Calculated properties

According to DFT-HSE06, a Cd3Mg2Se2Te3(010) slab [Cm, monoclinic] (t_film = 8.9 Å) has a surface energy γ of 0.30 J m⁻².

At the DFT-HSE06 level, a Cr4V5Zn(101) slab [P4/mmm, tetragonal] (t_film = 5.7 Å) (remark: doubtful: it includes the strain energy of another functional's geometry) shows a surface energy γ of 3.05 J m⁻².